Simulation summary

According to r2SCAN+rVV10, the etch step (*Ge)GeH2F → *GeH + GeHF(g) (GeHF leaving) on Ge(111) with a monolayer of H (one on each outermost Ge atom) (1.25 nm² supercell) has a change in the cell's outward dipole (at the transition state, from the surface before the step) of -0.16 e Å, a Hirshfeld charge of the reacting H atom (at the transition state) of -0.07 e and a change in the cell's outward dipole (after the step, with any gaseous product gone, from the surface before the step) of 0.09 e Å.
According to r2SCAN+rVV10, the reaction (O)2Zr(C5H5)(NMe2)* + H2O → (O)2Zr(C5H5)(OH)* + HNMe2 (co-reactant's ligand exchange; following O-H* + ZrCp(NMe2)3 → O-Zr(C5H5)(NMe2)2* + HNMe2 and then O-H* + O-Zr(C5H5)(NMe2)2* → (O)2Zr(C5H5)(NMe2)* + HNMe2; the grafted Zr is bonded to two O of the surface) on amorphous SiO2 with 4.1 OH per nm² (1.45 nm² cell) (remark: one patch of a glass that a learned potential made; the reference surface relaxed to a lower form) has a change in the cell's outward dipole (after the step, with any gaseous product gone, from the surface before the step) of 0.04 e Å.